Computed values

| Compound | Symmetry | Case | Functional | Result |
|---|---|---|---|---|
| B5P3AsSb | R3m | - | r2SCAN | formation enthalpy -0.14 eV per atom |
| calcium gold fluoride CaAuF₅ | P1̄, #2 | biaxial ε∥ = -0.5%, (001) plane | r2SCAN | relative change in the (001) interplanar spacing 0.349 % |